{"formula": "MgV2O4", "sg": "I41/amd", "case": "species: ice, start: crystal", "xc": "r2SCAN meta-GGA", "energy release (−ΔE) for reaction with water ice [eV per molecule]": 0.13, "first-step gravimetric water uptake from ice, relative to the starting solid [%]": 18.9}
{"formula": "CaTa4O11", "sg": "P6322", "xc": "r2SCAN meta-GGA", "K0 [GPa]": 189}
{"formula": "Ag2AlBSe4", "sg": "I-4", "xc": "a fit to the RPA's screening (on r2SCAN's bands)", "inverse screening length μ [Å⁻¹]": 1.25}
{"formula": "Al3B", "sg": "R-3m", "case": "(01-18) facet", "xc": "r2SCAN meta-GGA", "specific surface energy [J/m2]": 1.10}
{"formula": "IrPt3Cu4As", "sg": "Amm2", "xc": "r2SCAN meta-GGA", "K0 [GPa]": 191}
{"formula": "Bi8TiF6", "sg": "P4212", "xc": "r2SCAN meta-GGA", "atomic volume [Å^3/atom]": 28.2}
{"formula": "Ta2Nb6O", "sg": "I4/mmm", "case": "spin-orbit: if heavy", "xc": "Eliashberg theory (on r2SCAN's linear response, with PBEsol's spin-orbit correction)", "r2SCAN superconducting coherence length in the clean limit, including any spin-orbit correction [nm]": 191, "r2SCAN Fermi-surface spread of the superconducting gap Δk, including any spin-orbit correction [%]": 38, "r2SCAN λ⟨ω²⟩ with spin-orbit correction where applied [meV²]": 241}
{"formula": "LaSc2IrTe6", "sg": "Cmc21", "xc": "HSE06 hybrid DFT", "atomic volume [Å^3/atom]": 32.8}
{"formula": "MgNb6O16", "sg": "P-1", "xc": "DFT (PBEsol)", "elastic shear modulus [GPa]": 69, "Young's modulus [GPa]": 178}
{"formula": "ZnBe2Se3", "sg": "Imm2", "xc": "G0W0@r2SCAN (with r2SCAN's spin-orbit coupling added)", "calculated G0W0+SOC direct band gap [eV]": 4.18, "calculated ΔEg (direct minus fundamental, SOC-corrected G0W0) [eV]": 0.24}
{"formula": "Re3B", "sg": "Pnma", "xc": "r2SCAN meta-GGA", "total magnetic moment per atom [μB per atom]": 0.00}
{"formula": "Hg3In6P7Se2", "sg": "Imm2", "xc": "r2SCAN+rVV10", "formation enthalpy [eV/atom]": -0.24}
{"formula": "Sc2WB6", "sg": "Pbam", "case": "(311) surface", "xc": "r2SCAN meta-GGA", "specific surface energy [J/m2]": 2.50}
{"formula": "YRh(BO3)2", "sg": "R32", "xc": "r2SCAN meta-GGA", "density [g/cc]": 4.94, "energy relative to competing phases [meV atom⁻¹]": 33, "cohesive energy Ec [eV/atom]": 6.43}
{"formula": "LuTaC2", "sg": "R-3m", "xc": "r2SCAN meta-GGA", "rms electron velocity at the Fermi level [10⁵ m/s]": 6.82, "plasma frequency ωp along a [eV]": 3.53, "plasma frequency for light polarized along b [eV]": 3.53, "plasma frequency ωp along c [eV]": 3.64}
{"formula": "PtRh3O7", "sg": "P-1", "xc": "Meep, on r2SCAN with the gap of HSE06", "WGP extinction ratio at 365 nm [dB]": 24.6, "wire-grid polarizer transmittance at 365 nm [%]": 67}
{"formula": "ScTi4Ni4CuGe5", "sg": "I-4", "xc": "HSE06 hybrid DFT", "formation enthalpy [eV/atom]": -0.69}
{"formula": "Co3GeSi5", "sg": "P3m1", "case": "wavelength: 555, thickness: 10", "xc": "PBEsol, from the optical spectrum", "intraband plasma frequency [eV]": 6.02}
{"formula": "CaLa2Ga4As4O2", "sg": "P-3m1", "xc": "HSE06 hybrid DFT", "atomic volume [Å^3/atom]": 21.8}
{"formula": "MgZnO2", "sg": "P3m1", "xc": "DFT (PBEsol)", "K0 [GPa]": 131}
{"formula": "ZrSnSe3", "sg": "R-3", "xc": "r2SCAN+rVV10, without spin-orbit coupling, averaged at 300 K, over all directions", "average effective mass of holes [m0]": 0.48}
{"formula": "Ca3Sc2Ta2Mo3O20", "sg": "C2/c", "xc": "r2SCAN with the gap of HSE06, with independent particles", "max. principal optical refractive index extrapolated to zero photon energy": 2.11, "effective single-oscillator energy [eV]": 8.8}
{"formula": "W2Os2N", "sg": "R-3m", "xc": "a learned potential, on a structure that the potential relaxed and DFT didn't", "V_MLIP (MLIP-relaxed geometry, not DFT-relaxed) [Å^3/atom]": 12.74, "MLIP formation energy (MLIP-relaxed structure, no DFT relaxation) [eV/atom]": -0.113, "MLIP energy above competing phases (MLIP-relaxed structure, no DFT relaxation) [meV atom⁻¹]": 55}
{"formula": "InSn2Bi", "sg": "Pmmn", "xc": "r2SCAN+rVV10", "formation enthalpy [eV/atom]": 0.05}